DFT results

C8H6Br4 [P-1] by r2SCAN+rVV10 → elastic stiffness constant C11 21.6 GPa, elastic stiffness constant C12 4.1 GPa, elastic stiffness constant C13 8.0 GPa, elastic stiffness constant C22 24.7 GPa, elastic stiffness constant C23 6.4 GPa, elastic stiffness constant C33 20.1 GPa
La3Ir4Zn7 intermetallic [C2/m, No. 12] by r2SCAN meta-GGA → number of electrons in occupied 5d states per La atom 2.5, DOS-weighted average of E − E_F over occupied La 5d states -2.90 eV, number of electrons in occupied 4f states per La atom 0.2, DOS-weighted average of E − E_F over occupied La 4f states -1.91 eV, number of electrons in occupied 5d states per Ir atom 8.4, DOS-weighted average of E − E_F over occupied Ir 5d states -2.45 eV
lanthanum palladium gallium germanide (LaPdGa2Ge) [Imm2, No. 44] by r2SCAN meta-GGA → density of states at the Fermi level 0.24 per eV per atom
Sr2Zn2Sn intermetallic [C2/m, No. 12] by r2SCAN meta-GGA → plasma frequency 2.37 eV, root mean square (RMS) electron velocity on the Fermi surface 4.35 ×10⁵ m/s, product of electrical resistivity ρ and carrier mean free path λ 39.3 ×10⁻¹⁶ Ω m², smallest principal plasma frequency 1.63 eV, ħω_p (max) 3.13 eV, ρ × λ (best axis) 22.8 ×10⁻¹⁶ Ω m²
Mg2Ag2Au intermetallic [C2/m, No. 12] by r2SCAN meta-GGA → imaginary dielectric function ε_2 (interband only) at 0.5 eV 35, imaginary dielectric function ε_2 (interband only) at 0.75 eV 43, imaginary dielectric function ε_2 (interband only) at 1 eV 49, imaginary dielectric function ε_2 (interband only) at 1.25 eV 22, imaginary dielectric function ε_2 (interband only) at 1.5 eV 13, imaginary dielectric function ε_2 (interband only) at 2 eV 11
rubidium cobalt fluoride (Rb3Co2F9) [C2, No. 5] by r2SCAN+U → net spin moment 0.0 Bohr magnetons per atom
Mg2Sn3O8 [P63mc], 119Sn Mössbauer spectrum by r2SCAN meta-GGA → Sn isomer shift relative to CaSnO3 or SnO2 0.23 mm/s, quadrupole splitting (QS) at the Sn site -0.89 mm/s, principal EFG component V_zz at the Sn site 10.6 ×10²¹ V/m², tin electric field gradient (EFG) asymmetry parameter 0.26
ZrTa2Mn3 intermetallic [P4/mmm, No. 123] by r2SCAN meta-GGA → NN Ta–Mn separation 2.62 Å, NN Zr–Mn separation 2.75 Å
Fe2RhPd [P4/mmm] by r2SCAN meta-GGA → modulus of rigidity (G) 71.6 GPa, modulus of elasticity 191 GPa, Poisson's coefficient ν 0.33, D_calc 9.74 g/cm^3, modulus of hydrostatic compression 189 GPa, universal elastic anisotropy index 0.58
RhPd2Cu5 intermetallic [I4/mmm, No. 139] by r2SCAN meta-GGA → real dielectric function ε_1(633 nm) -10, imaginary part of the dielectric function at 633 nm 22
Ta8Nb3W2 [P-1] by r2SCAN meta-GGA → B_0 209 GPa
LaScIn intermetallic [P4/nmm, No. 129] by r2SCAN meta-GGA → imaginary dielectric function ε_2 (interband only) at 0.5 eV 34, imaginary dielectric function ε_2 (interband only) at 0.75 eV 28, imaginary dielectric function ε_2 (interband only) at 1 eV 30, imaginary dielectric function ε_2 (interband only) at 1.25 eV 31, imaginary dielectric function ε_2 (interband only) at 1.5 eV 23, imaginary dielectric function ε_2 (interband only) at 2 eV 18